tetragonal Tl3BiCl6 (space group P42/m), free carriers (electrons) by HSE06 with spin–orbit coupling => highest power factor over relaxation time (300 K) 5.4 ×10¹⁰ W/(m K² s), highest power factor over relaxation time (600 K) 11 ×10¹⁰ W/(m K² s), highest power factor over relaxation time (900 K) 15 ×10¹⁰ W/(m K² s)
triclinic RuSi4P4 (space group P1), mobile holes (h⁺) by r2SCAN with spin–orbit coupling => highest power factor over relaxation time (300 K) 14 ×10¹⁰ W/(m K² s), highest power factor over relaxation time (600 K) 38 ×10¹⁰ W/(m K² s), highest power factor over relaxation time (900 K) 55 ×10¹⁰ W/(m K² s)
orthorhombic yttrium scandate (space group Pnma) by r2SCAN => highest polar longitudinal frequency 705 cm-1
monoclinic monocalcium aluminate (space group P21/m) by r2SCAN (remark: without LO-TO splitting) => top optical phonon 756 cm-1
hexagonal DyPdIn (space group P-62m) by r2SCAN => superconducting temperature at other mu star without 4f moments (0.10) 5.5 K, superconducting temperature at other mu star without 4f moments (0.16) 3.3 K
tetragonal LaIr4B4 (space group P42/n) by r2SCAN with spin–orbit coupling (remark: The undoped crystal's own electrons and holes change the coefficient by 10 μV/K or more up to 10²¹ per cm³ at 300 K, up to 10²¹ at 600 K and up to 10²¹ at 900 K, and the second set's often at heavier doping and lower temperature too. Those values, of which some even have their sign reversed, hang on the overlap, and on giving electrons and holes the same relaxation time. r2SCAN can close a real gap. HSE06 gives these bands no gap) => undoped carriers of each sign (300 K) 3.3e+21 per cm³, undoped carriers of each sign (600 K) 3.4e+21 per cm³, undoped carriers of each sign (900 K) 3.5e+21 per cm³
orthorhombic CaYCuSe3 (space group Cmcm), mobile holes (h⁺) by r2SCAN with spin–orbit coupling => Seebeck coefficient at 600 K (doping 1e+18 per cm³) 617 μV/K, Seebeck coefficient at 600 K (doping 1e+19 per cm³) 420 μV/K, Seebeck coefficient at 600 K (doping 1e+20 per cm³) 237 μV/K, Seebeck coefficient at 600 K (doping 1e+21 per cm³) 94 μV/K
BaCdAsF (space group P4/nmm), at 300 K by r2SCAN => frequency below which heat is carried in 100 nm grains (50%) 50 cm-1, frequency below which heat is carried in 100 nm grains (90%) 124 cm-1
BeZnSn2As4 (space group I-4) by r2SCAN => rms displacement at 298 K (Be, c) 0.102 Å, rms displacement at 298 K (Be, perpendicular to c) 0.104 Å, rms displacement at 298 K (Zn, c) 0.104 Å, rms displacement at 298 K (Zn, perpendicular to c) 0.105 Å, rms displacement at 298 K (Sn, c) 0.092 Å, rms displacement at 298 K (Sn, perpendicular to c) 0.092 Å
orthorhombic CdBeS2 (space group Pmc21) by r2SCAN (remark: signs depend on the cell's orientation) => piezoelectric stress coefficient (e15) -0.15 C/m², piezoelectric stress coefficient (e24) -0.14 C/m², piezoelectric stress coefficient (e31) -0.12 C/m², piezoelectric stress coefficient (e32) -0.21 C/m², piezoelectric stress coefficient (e33) 0.23 C/m²
TlPt2Se3 (space group P-3m1), at 600 K by r2SCAN => frequency below which heat is carried (50%) 27 cm-1, frequency below which heat is carried (90%) 144 cm-1
trigonal BaPdRhO6 (space group P312), at a temperature of 600 K by r2SCAN => median speed (heat carriers along the best direction) 2.1 km/s, median lifetime (heat carriers along the best direction) 2.1 ps
monoclinic Sc2O2(SeO3) (space group P21/c), mobile holes (h⁺) by r2SCAN with spin–orbit coupling (remark: The holes are so heavy that they may hop rather than move in bands, which the calculation assumes) => Seebeck coefficient at 300 K (doping 1e+18 per cm³) 694 μV/K, Seebeck coefficient at 300 K (doping 1e+19 per cm³) 496 μV/K, Seebeck coefficient at 300 K (doping 1e+20 per cm³) 300 μV/K, Seebeck coefficient at 300 K (doping 1e+21 per cm³) 127 μV/K
kiddcreekite (Cu6SnWS8) by r2SCAN => elastic constant (C11) 86.4 GPa, elastic constant (C12) 52.2 GPa, elastic constant (C44) 32.6 GPa
orthorhombic La2CuTiS5 (space group Cmc21) by r2SCAN => rms displacement along one axis at 0 K (La) 0.036 Å, rms displacement along one axis at 0 K (Cu) 0.049 Å, rms displacement along one axis at 0 K (Ti) 0.046 Å, rms displacement along one axis at 0 K (S) 0.050 Å
rhombohedral yttrium bromide (space group R-3) by r2SCAN+rVV10 => rms displacement at 298 K (Y, c) 0.166 Å, rms displacement at 298 K (Y, perpendicular to c) 0.157 Å, rms displacement at 298 K (Br, c) 0.170 Å, rms displacement at 298 K (Br, perpendicular to c) 0.187 Å
GdAl3(BO3)4 (space group R32), at 300 K by r2SCAN => lattice thermal conductivity (a) 10 W/(m K), lattice thermal conductivity (b) 10 W/(m K), lattice thermal conductivity (c) 10 W/(m K)
orthorhombic CuRhSnSe4 (space group Imma), at a temperature of 600 K by r2SCAN => lattice thermal conductivity within one 100 nm grain (a) 1.5 W/(m K), lattice thermal conductivity within one 100 nm grain (b) 1.7 W/(m K), lattice thermal conductivity within one 100 nm grain (c) 1.4 W/(m K)
CuTi2O5 (space group C2/c), at 300 K by r2SCAN => lattice thermal conductivity 5.4 W/(m K), isotopically pure lattice thermal conductivity 5.5 W/(m K), lattice thermal conductivity in 100 nm grains 4.3 W/(m K), lattice thermal diffusivity 1.8 mm²/s, isochoric heat capacity 2.98 MJ/(m³ K), heat capacity weighted anharmonic linewidth percent of frequency 3.0
BaCa(CO3)2 (space group P321), holes by HSE06 with spin–orbit coupling => highest power factor over relaxation time (300 K) 13 ×10¹⁰ W/(m K² s), highest power factor over relaxation time (600 K) 20 ×10¹⁰ W/(m K² s), highest power factor over relaxation time (900 K) 19 ×10¹⁰ W/(m K² s)
C6H8Cl2N2O2Zn (space group Pc), electrons by HSE06 with spin–orbit coupling (remark: The electrons are so heavy that they may hop rather than move in bands, which the calculation assumes) => highest power factor over relaxation time (300 K) 3.8 ×10¹⁰ W/(m K² s), highest power factor over relaxation time (600 K) 2.9 ×10¹⁰ W/(m K² s), highest power factor over relaxation time (900 K) 2.5 ×10¹⁰ W/(m K² s)
rhombohedral magnesium sulfide (space group R3m), free carriers (electrons) by HSE06 with spin–orbit coupling => Seebeck coefficient at 600 K (doping 1e+18 per cm³) -415 μV/K, Seebeck coefficient at 600 K (doping 1e+19 per cm³) -223 μV/K, Seebeck coefficient at 600 K (doping 1e+20 per cm³) -75 μV/K
pyrite-type nickel diarsenide (space group Pa-3), free carriers (electrons) by HSE06 with spin–orbit coupling => Seebeck coefficient at 600 K (doping 1e+18 per cm³) 49 μV/K, Seebeck coefficient at 600 K (doping 1e+19 per cm³) 49 μV/K, Seebeck coefficient at 600 K (doping 1e+20 per cm³) 48 μV/K, Seebeck coefficient at 600 K (doping 1e+21 per cm³) 12 μV/K
rhombohedral KCa12Si4O18(SO4)2F (space group R-3m) by r2SCAN => electron Frohlich coupling 2.83, electron polaron binding 173 meV, electron polaron mass 0.98 m_e, hole Frohlich coupling 14.1, mean longitudinal polar phonon 59 meV